Computed values

* MoOCl$_3$ on the Mo/Si-terminated (110) surface of tetragonal MoSi$_2$: detailed balance with unit sticking on RPBE//rev-vdW-DF2 (remark: the same calculation in rev-vdW-DF2 missed its lab check on binding energies) log10 k$_{des}$ (s⁻¹) at 200 °C -8.6, log10 k$_{des}$ (s⁻¹) at 300 °C -3.8, log10 k$_{des}$ (s⁻¹) at 400 °C -0.4
* CH2NH adsorbed on Ir(111): detailed balance with unit sticking on optB88-vdW//rev-vdW-DF2 (remark: the same calculation in rev-vdW-DF2 missed its lab check on binding energies) log10 k$_{des}$ (s⁻¹) at 200 °C -0.2, log10 k$_{des}$ (s⁻¹) at 300 °C 2.9, log10 k$_{des}$ (s⁻¹) at 400 °C 5.2
* Ru(dmbd)(CO)3 adsorbed on Ru(0001), dmbd: 2,3-dimethylbutadiene: detailed balance with unit sticking on RPBE//rev-vdW-DF2 (remark: the same calculation in rev-vdW-DF2 missed its lab check on binding energies; a ligand is bound by another atom than usual; some starts fell apart, so it may be short-lived) log10 k$_{des}$ (s⁻¹) at 200 °C 10.2, log10 k$_{des}$ (s⁻¹) at 300 °C 12.0, log10 k$_{des}$ (s⁻¹) at 400 °C 13.2
* CH$_2$F$_2$/Rh(111) adsorption system: detailed balance with unit sticking on optB88-vdW//rev-vdW-DF2 (remark: the same calculation in rev-vdW-DF2 missed its lab check on binding energies) log10 k$_{des}$ (s⁻¹) at 200 °C 12.2, log10 k$_{des}$ (s⁻¹) at 300 °C 12.5, log10 k$_{des}$ (s⁻¹) at 400 °C 12.7
* surface-bound CH$_3$OH on aluminum-terminated RuAl(100): detailed balance with unit sticking on r²SCAN+rVV10//rev-vdW-DF2 (remark: the same calculation in rev-vdW-DF2 missed its lab check on binding energies) log10 k$_{des}$ (s⁻¹) at 200 °C 7.8, log10 k$_{des}$ (s⁻¹) at 300 °C 9.2, log10 k$_{des}$ (s⁻¹) at 400 °C 10.1
* Al/Ir-terminated IrAl(110) with adsorbed cyclo-CH$_2$CH$_2$CH$_2$CHCH: detailed balance with unit sticking on optB88-vdW//rev-vdW-DF2 (remark: the same calculation in rev-vdW-DF2 missed its lab check on binding energies) log10 k$_{des}$ (s⁻¹) at 200 °C 4.5, log10 k$_{des}$ (s⁻¹) at 300 °C 6.8, log10 k$_{des}$ (s⁻¹) at 400 °C 8.4
* surface-bound SiH$_2$F$_2$ on silicon-terminated C54-TiSi$_2$(111): detailed balance with unit sticking on rev-vdW-DF2 (remark: this method missed its lab check on binding energies; some starts fell apart, so it may be short-lived) log10 k$_{des}$ (s⁻¹) at 200 °C 12.0, log10 k$_{des}$ (s⁻¹) at 300 °C 12.6, log10 k$_{des}$ (s⁻¹) at 400 °C 13.1
* MoOI2 adsorbed on Mo(111): detailed balance with unit sticking on rev-vdW-DF2 (remark: this method missed its lab check on binding energies; a bond is so stretched that an adsorbate may be little more than its pieces) log10 k$_{des}$ (s⁻¹) at 200 °C -58.4, log10 k$_{des}$ (s⁻¹) at 300 °C -45.0, log10 k$_{des}$ (s⁻¹) at 400 °C -35.5
* CO2 adsorbed on Al-terminated γ-TiAl(110): detailed balance with unit sticking on r²SCAN+rVV10//rev-vdW-DF2 (remark: the same calculation in rev-vdW-DF2 missed its lab check on binding energies; the slab's lower magnetic state isn't used) log10 k$_{des}$ (s⁻¹) at 200 °C 3.2, log10 k$_{des}$ (s⁻¹) at 300 °C 5.5, log10 k$_{des}$ (s⁻¹) at 400 °C 7.1
* CuCl adsorbed on Cu(111): detailed balance with unit sticking on r²SCAN+rVV10//rev-vdW-DF2 (remark: the same calculation in rev-vdW-DF2 missed its lab check on binding energies) log10 k$_{des}$ (s⁻¹) at 200 °C -14.9, log10 k$_{des}$ (s⁻¹) at 300 °C -9.6, log10 k$_{des}$ (s⁻¹) at 400 °C -5.9
* surface-bound SiCl$_3$F on silicon-terminated CoSi$_2$(111): detailed balance with unit sticking on r²SCAN+rVV10//rev-vdW-DF2 (remark: the same calculation in rev-vdW-DF2 missed its lab check on binding energies) log10 k$_{des}$ (s⁻¹) at 200 °C 12.4, log10 k$_{des}$ (s⁻¹) at 300 °C 12.9, log10 k$_{des}$ (s⁻¹) at 400 °C 13.3
* RhCl(PF3)2 adsorbate on the Al/Rh-terminated RhAl(110) facet: detailed balance with unit sticking on rev-vdW-DF2 (remark: this method missed its lab check on binding energies; some starts fell apart, so it may be short-lived) log10 k$_{des}$ (s⁻¹) at 200 °C -14.4, log10 k$_{des}$ (s⁻¹) at 300 °C -8.8, log10 k$_{des}$ (s⁻¹) at 400 °C -5.0
* CH3N(CH3)CHCH2 adsorbed on Ni/Si-terminated NiSi(010) (axes b < a < c): detailed balance with unit sticking on optB88-vdW//rev-vdW-DF2 (remark: the same calculation in rev-vdW-DF2 missed its lab check on binding energies) log10 k$_{des}$ (s⁻¹) at 200 °C -1.5, log10 k$_{des}$ (s⁻¹) at 300 °C 2.2, log10 k$_{des}$ (s⁻¹) at 400 °C 4.7
* Cl adatom on Al-terminated Al$_3$Ti(110): detailed balance with unit sticking on rev-vdW-DF2 (remark: this method missed its lab check on binding energies) log10 k$_{des}$ (s⁻¹) at 200 °C -24.9, log10 k$_{des}$ (s⁻¹) at 300 °C -18.1, log10 k$_{des}$ (s⁻¹) at 400 °C -13.4
* SiF$_4$/W(110) adsorption system: detailed balance with unit sticking on rev-vdW-DF2 (remark: this method missed its lab check on binding energies) log10 k$_{des}$ (s⁻¹) at 200 °C 12.9, log10 k$_{des}$ (s⁻¹) at 300 °C 13.1, log10 k$_{des}$ (s⁻¹) at 400 °C 13.3
* SiCl3N(CH3)2 adsorbed on Co/Si-terminated CoSi(100): detailed balance with unit sticking on r²SCAN+rVV10//rev-vdW-DF2 (remark: the same calculation in rev-vdW-DF2 missed its lab check on binding energies; an adsorbed state has a lower form, perhaps behind a barrier; the slab's lower magnetic state isn't used) log10 k$_{des}$ (s⁻¹) at 200 °C 6.0, log10 k$_{des}$ (s⁻¹) at 300 °C 8.0, log10 k$_{des}$ (s⁻¹) at 400 °C 9.4
* SiH$_2$I$_2$* on Si-terminated HfSi(210) (cell axes b < c < a): detailed balance with unit sticking on r²SCAN+rVV10//rev-vdW-DF2 (remark: the same calculation in rev-vdW-DF2 missed its lab check on binding energies; some starts fell apart, so it may be short-lived) log10 k$_{des}$ (s⁻¹) at 200 °C -5.2, log10 k$_{des}$ (s⁻¹) at 300 °C -1.3, log10 k$_{des}$ (s⁻¹) at 400 °C 1.4
* SiF$_2$* on the Ni-terminated δ-Ni$_2$Si(100) surface (axes b < a < c): detailed balance with unit sticking on r²SCAN+rVV10//rev-vdW-DF2 (remark: the same calculation in rev-vdW-DF2 missed its lab check on binding energies) log10 k$_{des}$ (s⁻¹) at 200 °C -11.5, log10 k$_{des}$ (s⁻¹) at 300 °C -6.6, log10 k$_{des}$ (s⁻¹) at 400 °C -3.3
* AlCl2I/θ-CuAl2(001) (Al-terminated): detailed balance with unit sticking on r²SCAN+rVV10//rev-vdW-DF2 (remark: the same calculation in rev-vdW-DF2 missed its lab check on binding energies) log10 k$_{des}$ (s⁻¹) at 200 °C -3.2, log10 k$_{des}$ (s⁻¹) at 300 °C 0.3, log10 k$_{des}$ (s⁻¹) at 400 °C 2.7
* NO on Al/Sc-terminated Al$_3$Sc(111): detailed balance with unit sticking on r²SCAN+rVV10//rev-vdW-DF2 (remark: the same calculation in rev-vdW-DF2 missed its lab check on binding energies) log10 k$_{des}$ (s⁻¹) at 200 °C -16.7, log10 k$_{des}$ (s⁻¹) at 300 °C -10.8, log10 k$_{des}$ (s⁻¹) at 400 °C -6.7
* cyclo-CH$_2$CH$_2$CH$_2$CH$_2$CH$_2$ adsorbed on Co(0001): detailed balance with unit sticking on r²SCAN+rVV10//rev-vdW-DF2 (remark: the same calculation in rev-vdW-DF2 missed its lab check on binding energies) log10 k$_{des}$ (s⁻¹) at 200 °C 9.5, log10 k$_{des}$ (s⁻¹) at 300 °C 10.5, log10 k$_{des}$ (s⁻¹) at 400 °C 11.2
* ZrI4 adsorbed on Si-terminated ZrSi2(021) (axes c < a < b): detailed balance with unit sticking on rev-vdW-DF2 (remark: this method missed its lab check on binding energies; some starts fell apart, so it may be short-lived) log10 k$_{des}$ (s⁻¹) at 200 °C -6.0, log10 k$_{des}$ (s⁻¹) at 300 °C -2.0, log10 k$_{des}$ (s⁻¹) at 400 °C 0.9
* AlCl adsorbed on Ni(111): detailed balance with unit sticking on RPBE//rev-vdW-DF2 (remark: the same calculation in rev-vdW-DF2 missed its lab check on binding energies) log10 k$_{des}$ (s⁻¹) at 200 °C -10.1, log10 k$_{des}$ (s⁻¹) at 300 °C -5.7, log10 k$_{des}$ (s⁻¹) at 400 °C -2.6
* surface-bound SiH$_2$I$_2$ on silicon-terminated NiSi$_2$(111): detailed balance with unit sticking on optB88-vdW//rev-vdW-DF2 (remark: the same calculation in rev-vdW-DF2 missed its lab check on binding energies) log10 k$_{des}$ (s⁻¹) at 200 °C 10.5, log10 k$_{des}$ (s⁻¹) at 300 °C 11.5, log10 k$_{des}$ (s⁻¹) at 400 °C 12.2
* C2H2 adsorbed on Hf/N-terminated HfN(100): detailed balance with unit sticking on rev-vdW-DF2 (remark: this method missed its lab check on binding energies; the program warned about an electronic state) log10 k$_{des}$ (s⁻¹) at 200 °C -2.4, log10 k$_{des}$ (s⁻¹) at 300 °C 0.9, log10 k$_{des}$ (s⁻¹) at 400 °C 3.1